crystal & functional & remark & adatom hop rate per path along the second-easiest diffusion direction at 25 °C [s⁻¹] & adatom hop rate per path along the second-easiest diffusion direction at 100 °C [s⁻¹] & adatom hop rate per path along the second-easiest diffusion direction at 250 °C [s⁻¹] & adatom hop rate per path along the second-easiest diffusion direction at 400 °C [s⁻¹] \\
\hline
a single Ag adatom on Ag(110) & transition-state theory on r²SCAN+rVV10 & this method missed its lab check on barriers & 7.7e-07 & 0.0040 & 70 & 16000 \\
individual Pd atom on the (110) surface of Cu & transition-state theory on RPBE with r²SCAN+rVV10's prefactor & the same calculation in r2SCAN+rVV10 missed its lab check on barriers & 8.2e-11 & 2.8e-06 & 0.40 & 300 \\